Calculated properties

Crystal; Space group; System; Functional; Work function Φ [eV]
rock salt LuSe; No. 225; (100) slab, terminated by LuSe over LuSe; r2SCAN; 2.9
Y2Hf2N3; No. 12; (100) slab, terminated by half a layer of Y over N; r2SCAN; 1.8